Simulation summary

- Cu$_{7}$Al (space group Fm$\bar{3}$m), neutral interstitial H (H$_{\mathrm{i}}$), aluminum-rich, 32 atoms/cell: PBEsol defect formation energy 0.31 eV
- Mn$_{5}$Si (space group P4/mmm): PBEsol (remark: without LO-TO splitting) ω$_{max}$(Γ) 380 cm-1
- Bi$_{2}$Se$_{3}$ (space group P$\bar{1}$), neutral vacancy on the Bi sublattice (VBi) (site 2 of 2), supercell of 30 atoms: r2SCAN mean outward relaxation of the nearest neighbours around the defect 0.034 Å, largest displacement magnitude among host-lattice atoms 0.622 Å
- Li$_{4}$AgCu (space group Amm2): PBEsol mean atomic volume 14.8 Å3/atom
- HfZrTaS$_{6}$ (space group P3m1), Nb substituting for Ta (NbTa), site fraction 1/4: PBEsol density of electronic states g(E) within roughly 0.4 eV on either side of the Fermi level 0.272 states/eV per atom
- YHfSb, (100) film, film thickness ~8 Å, plane indexed on the ordered lattice, Lu replacing the outermost Y atoms: LDA density of electronic states g(E) within roughly 0.2 eV on either side of the Fermi level 1.136 states/eV per atom
- (100)-oriented VCo$_{3}$Ni$_{4}$ surface (space group I4/mmm), 8.6 Å thick film: BEEF-vdW (remark: doubtful: it includes the strain energy of another functional's geometry) surface energy σ 2.46 J/m²
- (010)-oriented Cs$_{2}$CaClI$_{3}$ surface (space group Immm), 6.0 Å thick film: r²SCAN+D3(BJ) (remark: doubtful: it includes the strain energy of another functional's geometry) surface energy σ 0.18 J/m²
- β-ZnP$_{2}$, In substituting for Zn (InZn) (site 1 of 2), site fraction 1/8: optB86b-vdW (remark: doubtful: it includes the strain energy of another functional's geometry) substitution energy E$_{sub}$ 1.27 eV
- Ir3Rh (space group P63/mmc), (0001) surface, 4.4 Å film: r2SCAN density of electronic states g(E) within roughly 0.2 eV on either side of the Fermi level 1.411 states/eV per atom
- (101)-oriented Rb$_{2}$Hg$_{2}$SnI$_{4}$ surface (space group I4/mmm), 6.3 Å thick film: HSE06 surface energy σ 0.07 J/m²
- Pt$_{2}$Ag$_{3}$, (110) film, parent-cubic {210} orientation, with a thickness of about 9 Å: PBEsol unit cell dimension a 3.995 Å, b-axis lattice constant 8.922 Å, mean NN distance 2.702 Å, geometric thickness (center to center of the outermost atoms) 7.769 Å
- scheelite-type SrMoO4 (space group I41/a), As substituting for Mo, 1 in 4: SCAN+rVV10 (remark: doubtful: it includes the strain energy of another functional's geometry) substitution energy E$_{sub}$ 5.31 eV
- (100)-oriented In$_{5}$PAs$_{2}$Sb$_{2}$ surface (space group Imm2), 4.4 Å thick film: r2SCAN surface energy σ 0.43 J/m²
- (001)-oriented Nb$_{2}$Ru surface (space group I4/mmm), 19.1 Å thick film: HSE06 work function 4.18 eV
- ordered InSe$_{0.75}$S$_{0.25}$ (space group P3m1), neutral interstitial H (H$_{\mathrm{i}}$), supercell of 32 atoms: rev-vdW-DF2 largest displacement magnitude among host-lattice atoms 0.465 Å